{"formula": "cubic V₃Si", "expt.": "formation enthalpy = -154.9 kJ/mol (cubic)", "xc": "r2SCAN", "formation energy [eV per atom]": -0.50}